First-principles data

When MoCoP (Pnma, orthorhombic) is calculated with PBEsol+DMFT, the largest local d moment surviving at long times in the paramagnet is 0.108 μ_B, the maximum instantaneous local moment of a d shell is 1.753 μ_B and the quasiparticle mass enhancement is 1.236.

We ran PBEsol+DMFT on a (110)-oriented surface of Co3CuAl2 (P4mm, tetragonal) (3.9 Å slab) and found that its largest local d moment surviving at long times in the paramagnet is 0.938 μ_B, its maximum instantaneous local moment of a d shell is 1.589 μ_B and its quasiparticle mass enhancement is 2.466.

When the Va_Ga× defect (8-fold site) in YRh4NiGa2 (P4/mmm, tetragonal) (calculated in a cell of 32 atoms) is calculated with PBEsol+DMFT, the largest local d moment surviving at long times in the paramagnet is 0.569 μ_B and the maximum instantaneous local moment of a d shell is 1.211 μ_B.

When the (110) surface of TaRu2Fe (Fm-3m) (8.6 Å film) is calculated with PBEsol+DMFT, the largest local d moment surviving at long times in the paramagnet is 2.738 μ_B and the maximum instantaneous local moment of a d shell is 2.920 μ_B.

When TiMnCoSn (F-43m, cubic) is calculated with PBEsol+DMFT, the largest local d moment surviving at long times in the paramagnet is 0.325 μ_B, the maximum instantaneous local moment of a d shell is 1.871 μ_B and the quasiparticle mass enhancement is 1.449.

When TaAlCo4 (F-43m, cubic) is calculated with PBEsol+DMFT, the largest local d moment surviving at long times in the paramagnet is 0.243 μ_B, the maximum instantaneous local moment of a d shell is 1.452 μ_B and the quasiparticle mass enhancement is 1.440.

When a (110)-oriented surface of CrTiZrN3 (I4mm, tetragonal) (4.3 Å slab) is calculated with PBEsol+DMFT, the largest local d moment surviving at long times in the paramagnet is 3.562 μ_B and the maximum instantaneous local moment of a d shell is 3.742 μ_B.

We ran PBEsol+DMFT on CoIn2 (Fddd, orthorhombic) and found that its largest local d moment surviving at long times in the paramagnet is 0.352 μ_B, its maximum instantaneous local moment of a d shell is 1.415 μ_B and its quasiparticle mass enhancement is 1.494.